Computed values

Task: estimate the PBEsol result for Vac<sub>Cu</sub><sup>×</sup> in AgCu<sub>6</sub> [R-3, #148] (28-atom cell, Cu-rich).
Answer: formation energy 1.2 eV

Q: What does PBEsol give for Mg<sub>Hf</sub><sup>×</sup> in MgZnHfO<sub>4</sub> [Imma, #74] (28-atom cell, from the pure elements) (remark: doubtful)?
A: The formation energy is 7.0 eV.

Q: What does SevenNet-l3i5 (machine-learned potential) give for Vac<sub>Rh</sub><sup>×</sup> in Ti<sub>2</sub>Ru<sub>3</sub>RhAl<sub>2</sub> [Pmm2, #25] (32-atom cell, from the pure elements)?
A: The formation energy is 2.2 eV.

Q: What does MS0 give for Vac<sub>N</sub><sup>×</sup> (site 3 of 3) in K<sub>2</sub>FeCuC<sub>6</sub>N<sub>6</sub> [P-1, #2] (32-atom cell, from the pure elements) (remark: doubtful: it includes the strain energy of another functional's geometry)?
A: The formation energy is 4.3 eV.

Task: estimate the r²SCAN result for a neutral Cu interstitial in Si11C [P-4m2] (48-atom cell, Si-rich).
Answer: formation energy 1.7 eV

Q: What does r²SCAN+rVV10 give for Vac<sub>Pb</sub><sup>×</sup> (next to 4 S and 2 Se) in Pb<sub>3</sub>Sn<sub>2</sub>SSe<sub>4</sub> [I4/mmm, #139] (30-atom cell, from the pure elements) (remark: doubtful)?
A: The formation energy is 1.8 eV.

Q: What does vdW-DF3-opt2 give for Al<sub>Ga</sub><sup>×</sup> in Pd<sub>4</sub>GaAl<sub>3</sub> [R3, #146] (32-atom cell, from the pure elements) (remark: doubtful: it includes the strain energy of another functional's geometry)?
A: The formation energy is -0.5 eV.

Q: What does MACE-MPA-0 (machine-learned potential) give for Ba<sub>i</sub><sup>×</sup> in Ba<sub>8</sub>RhPt<sub>3</sub> [R-3m, #166] (24-atom cell, from the pure elements)?
A: The formation energy is 1.6 eV.

Task: estimate the r²SCAN result for a neutral Cr interstitial in TiCrC [R3m] (36-atom cell, from the pure elements).
Answer: formation energy 3.1 eV

Q: What does N12 give for a neutral H interstitial in Mg2Ir5CoB2 [P4/mbm] (40-atom cell, from the pure elements) (remark: doubtful: it includes the strain energy of another functional's geometry)?
A: The formation energy is 0.2 eV.

Task: estimate the LDA result for Sc<sub>Ta</sub><sup>×</sup> in ScHf<sub>2</sub>TaC<sub>4</sub> [P2/m, #10] (32-atom cell, from the pure elements) (remark: doubtful: it includes the strain energy of another functional's geometry).
Answer: formation energy 1.1 eV

Q: What does PBEsol give for Cr<sub>Pd</sub><sup>×</sup> (site 3 of 4) in ScCr<sub>2</sub>Pd<sub>9</sub> [P4/mmm, #123] (48-atom cell, from the pure elements) (remark: not the ground state)?
A: The formation energy is 0.8 eV.

Task: estimate the PBEsol result for H<sub>i</sub><sup>×</sup> in IrPt<sub>3</sub> [Pm-3m, #221] (32-atom cell, Ir-rich).
Answer: formation energy 0.5 eV

Q: What does BLYP give for Vac<sub>Cs</sub><sup>×</sup> in Cs<sub>2</sub>PdH<sub>2</sub> [Pnnm, #58] (30-atom cell, from the pure elements) (remark: doubtful: it includes the strain energy of another functional's geometry)?
A: The formation energy is 2.5 eV.

Task: estimate the HSE06 result for Ta<sub>As</sub><sup>×</sup> (next to 4 As, 4 Ta and 1 V) in TaVSi<sub>2</sub>As<sub>2</sub> [P4mm, #99] (24-atom cell, from the pure elements) (remark: doubtful: it includes the strain energy of another functional's geometry).
Answer: formation energy 3.1 eV

Q: What does r²SCAN+SOC give for a neutral Sr vacancy in Sr2AgBi [Fm-3m] (32-atom cell, from the pure elements) (remark: doubtful: it includes the strain energy of another functional's geometry)?
A: The formation energy is 2.0 eV.